First-principles data

Calculations on a Zn atom (bonded to 4 O at 1.98 to 2.01 Å) in non-crystalline InGaZnO4 formed by cooling at 270 kelvin per picosecond (defect-free, quenched sample 7) with LAK on r²SCAN geometries (remark: such values missed their lab check; a learned potential made the glass) yield a zinc-67 quadrupolar coupling C_Q of -4.8 MHz.